Task: estimate the a test of r2SCAN's magnetic order (no splitting calculated) result for Ho₂V₂O₇ in Fd3̄m, No. 227 (remark: not an altermagnet).
Answer: HSE06-calculated average altermagnetic (AM) splitting of opposite-spin bands 0.000 eV

Task: estimate the r²SCAN result for the (411) surface of MnFe7 in Im-3m.
Answer: E_surf 2.3 J m⁻²

Task: estimate the r²SCAN result for V6Mo5Rh in Immm.
Answer: E_form -0.2 eV/atom

Q: What does r2SCAN+rVV10 give for MoSeS in P-3m1?
A: The bulk modulus is 51 GPa.